| crystal | space group | case | theory | remark | result |
|---|---|---|---|---|---|
| gaseous MoHCl3(PMe3)2 | - | - | PBE0-D3(BJ) | - | electric dipole moment 8.08 D; HOMO energy level -5.76 eV; theoretical E_gap (HOMO-LUMO) 3.47 eV; zero-point vibrational correction 633.0 kJ mol⁻¹; standard entropy S° at 298 K 641 J/(mol K); calculated harmonic wavenumber of the strongest IR absorption band 966 cm^-1 |
| the gas-phase reaction TaCl3(NMe2)2 → TaCl2(NMe2)2 + Cl | - | - | a collision-limit estimate on PBE0-D3(BJ) | not checked against measurements | upper-bound log10 k(p→∞) at 200 °C, with k in s⁻¹ -24.2; upper-bound log10 k(p→∞) at 300 °C, with k in s⁻¹ -17.1; upper-bound log10 k(p→∞) at 400 °C, with k in s⁻¹ -12.1 |
| neutral B atom interacting with a neutral Ag atom in vacuum | - | lowest-energy spin-unrestricted solution found | scalar-relativistic r²SCAN | - | ⟨S²⟩ value at R = 0.125 Å 2.01; ⟨S²⟩ value at R = 0.15 Å 2.01; ⟨S²⟩ value at R = 0.2 Å 2.02; ⟨S²⟩ value at R = 0.25 Å 2.01; ⟨S²⟩ value at R = 0.3 Å 2.03; ⟨S²⟩ value at R = 0.35 Å 2.04 |
| OH-terminated amorphous HfO₂ (6.7 OH nm⁻²) | - | reaction [C2H5O]* + Hf(OtBu)4 → OtBu* + [C2H5O]Hf(OtBu)3 (Hf(OtBu)4 = tetrakis(tert-butoxo)hafnium) at a full inhibitor layer of ethanol (bound by EtOH + OH* → C2H5O* + H2O; 5.9 per nm²), cell footprint 1.19 nm², gas pressure set to 10 Pa | transition-state theory on ωB97M-V//r²SCAN+rVV10 | not checked against measurements; crowded by its periodic images; from a constrained structure, not a true saddle; in the adsorbed product the ligand only bridges to the surface; one patch of a glass that a learned potential made; the constraint may raise the top; the separated products may be too high; with estimated vibrations | log10(net TOF / s⁻¹) at 150 °C, without competing reactions -27.9; log10(net TOF / s⁻¹) at 250 °C, without competing reactions -24.2; log10(net TOF / s⁻¹) at 350 °C, without competing reactions -21.6 |
| a-InGaZnO₄ at a low density of 4.75 g/cm³ | - | O atom (neighbours Ga at 1.86 Å (which has 4 O), Ga at 1.92 Å (4 O), In at 2.10 Å (5 O); 2.63 Å from the defect) at an O vacancy holding one H (charge +1; as H on metal; the missing O was bonded to 1 In, 2 Ga and 1 Zn; nearest metals Ga at 1.9 Å, Ga at 2.2 Å, In at 2.3 Å, Zn at 2.5 Å and Ga at 3.0 Å) | LAK on r²SCAN geometries | such values missed their lab check; a learned potential made the glass | C_Q(¹⁷O) 5.18 MHz; electric-field-gradient (EFG) asymmetry η 0.51 |
| (0001) surface of β-Si₃N₄ with 6.0 OH and 6.0 NH groups per square nanometre | - | reaction OH* + AcOH → OAc* + H2O (AcOH = acetic acid), in-plane cell area 1.50 nm² | HSE06-D3(BJ)//r²SCAN+rVV10 | not checked against measurements; the slab has a lower form | reaction energy from the separated reactants to the adsorbed products -0.20 eV; overall reaction energy, separated reactants to separated products -0.05 eV; desorption energy of the gaseous by-product 0.15 eV |
| CH₃N(C)CH* fragmentation step giving CH₃NC* + CH* on an W(110) slab | - | - | r²SCAN+rVV10//rev-vdW-DF2 | not checked against measurements | energy change of the surface reaction, each species adsorbed on its own -1.72 eV |
| electron-impact cracking of BHFCl gas to BHF⁺ + Cl + 2e⁻ | - | - | CCSD(T)//ωB97X-D3(BJ) | not checked against measurements | thermodynamic threshold (T = 0 K) 13.19 eV |
| isolated slab with 5 metal-atom layers built from bulk P21/c Hf₀.₅Zr₀.₅O₂ in the (1̄11) orientation | - | alternating Hf and Zr planes, 1 H₂O adsorbed per 44 Å² cell on each surface | r²SCAN+rVV10 | not checked against measurements; sensitive to the arrangement of H | magnitude of the vacuum-level step across the film 0.57 eV; Δ(E_vac − E_VBM) relative to the bare film (bulk VBM, mean of the two faces) -0.48 eV |
| pyridine adsorbed on Si0.5Ge0.5(100)-(2×1), with one H on each dimer atom | - | coverage 0.82 per nm², intact | r²SCAN+rVV10 | one random arrangement of the alloy | distortion energy of the surface on adsorption 0.01 eV; deformation energy of the adsorbate 0.01 eV; interaction energy of the deformed adsorbate and surface -0.34 eV; adsorption energy contribution from nonlocal vdW correlation -0.20 eV |
| CH₂OH adsorbed on the Hf/N-terminated HfN(100) surface | - | - | optB88-vdW//rev-vdW-DF2 | the same calculation in rev-vdW-DF2 missed its lab check; the program warned about an electronic state | formation energy w.r.t. CH₄(g) + H₂O(g) + H₂(g) 0.27 eV |
| a free-standing (110) film of 6 cation layers cut from tetragonal (P42/nmc) ZrO2 | - | indexed on a 3.6 × 3.6 × 5.2 Å cell, with 2 HCl taken up on each face per 26 Å² cell | HSE06 on r²SCAN+rVV10 geometries | not checked against measurements; it may have no barrier to the lower form; sensitive to the arrangement of H; only metastable; the k-mesh can miss a band edge | ionization energy averaged over both surfaces 8.73 eV; depth of the conduction band minimum below the vacuum level, averaged over both faces 3.92 eV; theoretical VBM–CBM gap (counting any surface states) 4.80 eV |
| SiC | P63mc | recoiling Si atom, 4H polytype, on one of the polytype's inequivalent sites, bonded to 4 C, 192-atom cell at 0 K, kicked along [1 -0.01 -0.99 -0.23], 4° from pointing at a bonded neighbour, on a line that passes 0.1 Å from the C atom 1.9 Å ahead | r²SCAN molecular dynamics | - | maximum PKA displacement at a recoil energy of 11.9 eV 0.79 angstrom; maximum PKA displacement at a recoil energy of 14.3 eV 0.86 angstrom; maximum PKA displacement at a recoil energy of 17.2 eV 0.94 angstrom; maximum PKA displacement at a recoil energy of 18.8 eV 0.99 angstrom; maximum PKA displacement at a recoil energy of 20.6 eV 1.04 angstrom |
| zincblende boron phosphide | F4̄3m, no. 216 | B-site Sn, q = +1 | r²SCAN + T-matrix | not checked against measurements | phonon frequency at the scattering resonance 3.7 THz |
| Ni adsorbed on free-standing monolayer 1T-PtSe₂ | - | - | r²SCAN+rVV10 + SOC | such values missed their lab check | trap level Et − Ev (+2/+1) -0.80 eV; trap depth Ec − Et (+2/+1) 2.20 eV; ε(+2/+1) vs. vacuum -6.55 eV; trap level Et − Ev (+1/0) 0.32 eV; trap depth Ec − Et (+1/0) 1.08 eV; ε(+1/0) vs. vacuum -5.43 eV |
| cubic diamond (carbon) | - | substitutional Pd impurity, net charge +2 per defect, number density 1 x 10^20/cm^3, scattering by free charge carriers excluded | HSE06 (partly with r²SCAN force constants) + T-matrix and Boltzmann transport | the same calculation in r2SCAN missed its lab check on dopants that give free carriers; from a small supercell, whose images affect the defect strongly | lattice contribution to the thermal conductivity at 200 K 772 W/mK; lattice contribution to the thermal conductivity at 400 K 535 W/mK; lattice contribution to the thermal conductivity at 600 K 470 W/mK |
| gaseous MnOF2⁻ | - | quintet, anion of: difluorooxomanganese | ωB97X-D3(BJ) | - | net atomic charge of manganese in the Hirshfeld scheme 0.34 e; net atomic charge of oxygen in the Hirshfeld scheme -0.53 e; Hirshfeld charge on each F atom -0.41 e; Mn Hirshfeld spin population 3.93; O Hirshfeld spin population -0.13; Hirshfeld spin population on each F atom 0.10 |
| gaseous SiCpF3⁻ | - | doublet, anion of: (cyclopentadienyl)trifluorosilane | ωB97X-D3(BJ) | the ion is at best metastable | minimum center–ligand bond length r(Si–C) 2.195 angstrom; largest Si–C separation between centre and ligand 3.623 angstrom; minimum center–ligand bond length r(Si–F) 1.644 angstrom; largest Si–F separation between centre and ligand 1.669 angstrom; lowest value of ∠Cp_cent–Si–F 106 °; largest Cg–Si–F angle (Cg = Cp ring centroid) 144 ° |
| rutile TiO₂ with 1 Ti replaced by Sr and 2 interstitial hydrogen in a supercell of 8 formula units | - | space group Cm, lowest-energy configuration sampled, fully relaxed at zero pressure, a ≤ b in the parent rutile frame | r²SCAN+rVV10 | not checked against measurements; the rutile cell is partly reconstructed | lattice constant a 4.806 angstrom; lattice parameter b 5.030 angstrom; length of lattice vector c 3.007 angstrom; formula-unit volume 35.93 Å3; maximum absolute deviation of the lattice angles α, β, γ from 90° 8.7 ° |
| CaSi (calcium monosilicide) | Cmcm, no. 63 | antisite Ca on the Si sublattice | DFT (r2SCAN) | - | relaxation volume in a 192-site supercell 27.3 Å3; nearest defect atom–Si distance 2.80 angstrom; off-centre displacement of the Ca defect atom from its site 0.26 angstrom; net atomic charge of the Ca defect atom from Bader analysis 0.46 e |
| dried a-SiO₂ with strained, exposed Si sites and 1.4 free OH/nm² | - | reaction BuSH → SBu* + H* (by S-H scission, opening one of the surface's Si-O bonds; BuSH = butanethiol), cell footprint 1.45 nm², gas pressure set to 10 Pa | transition-state theory on optB88-vdW//r²SCAN+rVV10 | r2SCAN+rVV10 missed its lab check on sticking probabilities; one patch of a glass that a learned potential made; the slab has a lower form | Arrhenius activation energy for reaction from the adsorbed state (250 °C) 0.41 eV; lg(k/s⁻¹) for the reaction starting from the adsorbed state, 250 °C 9.0; log10 of the back-reaction rate constant in s⁻¹ at 250 °C 2.3; log10 of the forward turnover frequency in s⁻¹ at 250 °C, neglecting the reverse reaction 4.4 |
| polar Pca2₁ Hf₀.₅Zr₀.₅O₂ with cation-site fractions of 6.25% Lu and 6.25% Ta | - | fully relaxed at zero stress, one Hf₁₄Zr₁₄Lu₂Ta₂O₆₄ special quasirandom structure, uniform switching path that exchanges the polar and spacer layers | DFT (r2SCAN) | not checked against measurements; another path to the same state is lower | barrier height for polarization switching 60.6 meV per formula unit |
| hexagonal MoSi₂(101̄1) surface reaction SiH₄(ad) + F(ad) → SiH₃(ad) + HF(ad) (Si termination) | - | - | rev-vdW-DF2 | - | d(Si–H) at the transition state for the bond being cleaved 1.94 angstrom; r(H···F) of the newly forming bond in the transition structure 1.16 angstrom; magnitude of the imaginary frequency at the transition state in the rigid-slab approximation 672 cm^-1; net Bader charge of the adsorbate at the transition state -0.36 e; ZPE correction to the forward barrier -0.09 eV |
| bare TiN(100) | - | N atom (bonded to H and 2 C) of intact adsorbed imidazole, coverage 0.86 per nm² | r²SCAN on r²SCAN+rVV10 geometries | the hole is probably overscreened in this small cell; a charge-transfer final state, so the main line may lie higher | Q_Bader of N (final state, incl. core-hole charge) -1.26 e; number of electrons gained by the adsorbate on core-hole formation from Bader analysis, which overestimates the charge transfer 1.04 |
| NiSi₂ (nickel disilicide) | - | (335) face, fluorite structure, unreconstructed, terrace ending in a whole Si-Ni-Si layer, vicinal to (111), lowest-energy edge termination in PBEsol at midway chemical potentials, whose least coordinated atom is Si with 5 neighbours, stoichiometric | r²SCAN+rVV10 on rescaled PBEsol geometries | not checked against measurements | surface energy 1.56 J m-2 |
| Si_Hf substitutional defect in the TiN(001)/m-HfO₂(010)/TiN(001) heterostructure with 7.5 O/nm² in excess | - | in m-HfO₂, 3.4 Å from the outermost atomic plane of the electrode at interface 1, coordinated by 7 O, 9.4×10¹³ cm⁻² | DFT (r2SCAN) | one site in one model; the defect moves or rebonds away from this site; includes a wider rearrangement of the stack; another form of the defect shifts it differently; only its sign was checked against measurements | shift in electron barrier height (positive if the EWF increases) -0.14 eV |
| reaction Zr(NH₂)₂(g) → Zr(NH₂)(g) + NH₂(g) | - | - | ωB97M-V//ωB97X-D3(BJ) | not checked against measurements; a ground state's spin is unsure; spin-contaminated | bond dissociation energy (BDE) at 0 K 4.24 eV |
| bare (0001) surface of α-Al₂O₃ | - | ordered monolayer of the thiol C2H6S (R-SH → RS* + H*, R = ethyl, H* on a surface anion) | BEEF-vdW on rev-vdW-DF2 geometries | not checked against measurements; a small difference, which magnifies errors | reaction energy ΔEr per molecule inserted into the monolayer (from 2.56 to 3.41 molecules/nm², negative if downhill) -1.2 eV; reaction energy ΔEr per molecule inserted into the monolayer (from 3.41 to 5.11 molecules/nm², negative if downhill) -1.3 eV |
| gaseous W(C6H6)2 | - | - | PBE0-D3(BJ) | - | electric dipole moment 0.00 D; HOMO energy level -3.87 eV; theoretical E_gap (HOMO-LUMO) 3.20 eV; zero-point vibrational correction 533.7 kJ mol⁻¹; standard entropy S° at 298 K 396 J/(mol K); calculated harmonic wavenumber of the strongest IR absorption band 3201 cm^-1 |
| gas-phase dissociative electron attachment e⁻ + GeH2Et → GeHEt + H⁻ | - | - | ωB97M-V//ωB97X-D3(BJ) | not checked against measurements | thermodynamic threshold (T = 0 K) 1.55 eV |
| InAs (indium(III) arsenide) | F4̄3m, no. 216 | slip by 1/6[112̄] on the (111) plane, glide-set plane | HSE06 on r²SCAN geometries | not checked against measurements; the cell has little or no gap | γ_usf with in-plane atomic positions held fixed and relaxation along the plane normal 1054 mJ/m²; GSFE at full slip (normal relaxation only) 31.1 mJ/m² |
| Si–O bond cleavage in Si(OH)₂F-OSi(OH)₃ (a cluster model of SiO₂) by HF₂⁻ in aqueous solution | - | 3 additional explicit water molecules, 1 M etchant, associative mechanism | ωB97M-V/SMD//B3LYP-D4 | this method missed its lab check | Eel(product complex) − Eel(separated reactants) -105.0 kJ mol⁻¹ |